When AgCd2F5 (Cmcm) is calculated with r2SCAN0, the E_form is -2.17 eV per atom.